According to rev-vdW-DF2, RhO(chd)* → RhO* + chd* on the Rh(211) surface (chd: 1,3-cyclohexadiene) (remark: the barrier may be too low, as DFT didn't follow the whole path) has a Rh-C bond length in the transition state (breaking bond) of 2.40 Å, a modulus of the imaginary harmonic frequency of the transition structure on a rigid slab of 69 cm^-1, a transition-state net Bader charge of the adsorbate of -0.42 e and a ZPE correction to the forward barrier of 0.00 eV.